Computed values

According to r2SCAN+SOC, I_Te in Sc2TeSe (R3m) (1 of 7 replaced) (remark: doubtful: it includes the strain energy of another functional's geometry) has a substitutional energy of 1.12 eV.

At the GW (G₀W₀@r2SCAN) level, pyrite-type SiN2 shows a calculated largest energy gap near the Fermi level of 7.136 eV and a calculated energy separation between the highest filled and lowest empty states of 7.136 eV.

According to DFT (PBEsol), a (11-20)-oriented surface of SrPtO3 (R-3) (11.1 Å thick) has an ionization energy of 4.59 eV.

At the DFT (PBEsol) level, Ti2C (I41/amd) shows a lattice constant a of 6.051 Å and a c-axis lattice parameter of 8.534 Å.

According to PET-OMat-S (machine-learned potential), Hf5PtZn4 (P4/mmm) has an isotropic shear modulus μ (Hill approximation) of 39.05 GPa, a VRH Young's modulus of 105.9 GPa, an elastic constant C11 of 146.4 GPa, an elastic constant C12 of 113.2 GPa, an elastic constant C13 of 107.9 GPa and an elastic constant C33 of 148.9 GPa.

According to SOGGA, LiLuNiGe (F-43m) has a calculated largest energy gap near the Fermi level of 0.631 eV and a calculated energy separation between the highest filled and lowest empty states of 0.631 eV.

At the optB86b-vdW level, Nb_Ti (12-fold site) in Ti2As (P31m) (1 of 18 replaced) (remark: doubtful: it includes the strain energy of another functional's geometry) shows a substitutional energy of 0.82 eV.

At the PET-OMat-S (machine-learned potential) level, Sb_i^{0} in In3AsSb2 (Cm) (24-atom supercell, elemental reference states) shows a formation energy E_f of 1.21 eV.

According to DFT (r2SCAN), Na_Zr in zirconium germanate (ZrGeO4) (C2/c) (1 of 4 replaced) has a calculated largest energy gap near the Fermi level of 3.061 eV and a calculated energy separation between the highest filled and lowest empty states of 0.000 eV.

At the hybrid DFT (HSE06) level, the (110) surface of GaAlBi2 (I-42d) (9.0 Å film) shows an ionization energy of 4.43 eV.

At the hybrid DFT (HSE06) level, CsVS2O8 (P-3) shows a calculated energy separation between the highest filled and lowest empty states of 3.220 eV and a highest spin magnetic moment among all atomic sites of 1.682 μB.

According to DFT (r2SCAN), a (0 0 1)-oriented surface of HfNbSn (I4/mmm) (15.2 Å thick) has a specific surface energy of 1.19 J m⁻².

According to MS-PBEl, the (100) surface of Ti3B4 (Immm) (4.5 Å film) (remark: doubtful: it includes the strain energy of another functional's geometry) has a specific surface energy of 3.54 J m⁻².

According to OFR2, a (1 1 0)-oriented surface of IrRh2Al3 (P4/mmm) (8.4 Å thick) has a vacuum work function of 4.91 eV.

At the DFT (r2SCAN) level, Bi_Te (next to 2 V and 1 Zr) in a sheet of ZrV2Te6 (1 of 18 replaced) shows a lattice constant a of 3.861 Å, a cell length b of 19.10 Å, a separation of the outermost nuclei along the surface normal of 3.861 Å, an average nearest-neighbor distance at the 3-coordinate dopant site of 3.063 Å and an areal strain based on area per atom of -0.730 %.

At the vdW-DF3-opt1 level, the (010) surface of Pb5SnS6 (C2/m) (12.5 Å film) (remark: doubtful: it includes the strain energy of another functional's geometry) shows a specific surface energy of 0.51 J m⁻².

According to hybrid DFT (HSE06), Ga4AlP4As (I-4m2) has a lattice constant a of 3.899 Å, a c-axis lattice parameter of 27.51 Å, a mass density of 4.008 g/cm3, an average distance from each atom to its closest neighbor of 2.380 Å and a closest atom–atom distance of 2.373 Å.

At the rVV10 level, As_Se (site 3 of 3) in Nb2W2S5Se3 (P1) (1 of 6 replaced) shows a substitutional energy of 1.46 eV.

According to HLE16, RbKSe5 (Cm) has an electron effective mass m* of 0.94 m_e.

According to DFT (PBEsol), a (1 0 0)-oriented surface of FePtPdNi (I-4m2) (7.6 Å thick) has an average distance from each atom to its closest neighbor of 2.549 Å, a vertical distance between the film's topmost and bottommost nuclei of 5.803 Å and a closest atom–atom distance of 2.530 Å.

According to hybrid DFT (HSE06), a (1 0 0)-oriented surface of TaW (P-1) (10.5 Å thick) has a calculated band gap Eg of 0.00 eV.

According to optPBE-vdW, FeNi14Si (P4/mmm) has a density of states N(E) averaged over approximately EF ± 0.4 eV of 1.320 states/eV per atom, a DOS spin polarization near EF of -44.13 % and a highest spin magnetic moment among all atomic sites of 2.714 μB.

At the DFT (PBEsol) level, a neutral Zn vacancy in Ag2ZnGeTe4 (I-42m) (32-atom cell) shows a density of states N(E) averaged over approximately EF ± 0.4 eV of 0.386 states/eV per atom.

At the MACE-MPA-0 (machine-learned potential) level, CoPt2Cu2 (R3m) shows a mean atomic volume of 13.6 A^3/atom.